[PBEsol] orthorhombic CoAgF4 in Cmmm: net magnetization = 0.0 Bohr magnetons per atom
[BEEF-vdW] monoclinic Mn6S4SeTe in Cm (remark: not the ground state): net magnetization = 2.5 Bohr magnetons per atom
[PBEsol] hexagonal AlCr2TiC2 in P6_3/mmc, +2% uniaxial strain along [0001]: net magnetization = 0.2 Bohr magnetons per atom
[r2SCAN] tetragonal Cd5TiSc4 in P4/mmm, -0.5% biaxial strain in the (110) plane: net magnetization = 0.2 Bohr magnetons per atom